DFT results

A neutral Si vacancy (site 3 of 9) in Ge7Si9 [Cm] (48-atom cell, Si-rich) was studied in revTPSS (remark: doubtful: it includes the strain energy of another functional's geometry), where its energy of formation equals 2.8 eV.

Ba4ZnHgO6 [Cc] was studied in vdW-DF2 (remark: doubtful: it includes the strain energy of another functional's geometry), where its formation energy referenced to the C2/c phases of Ba2ZnO3 and Ba2HgO3 equals 10.40 meV per atom.

Within PET-MAD-S 1.6+D3(BJ) (machine-learned potential), LaAt3 [Cmcm] is found to have a lowest zone-centre optic mode frequency (negative when imaginary) of 28.27 cm^-1.

Within PBEsol+SOC, the (1 1 1) face of neptunium hydride NpH2 [Fm-3m] (11.8 Å thick) (remark: not the ground state; doubtful: differences from other cells or methods may come from unequal k-meshes, smearings or other settings) is found to have a specific surface energy of 1.2 J/m².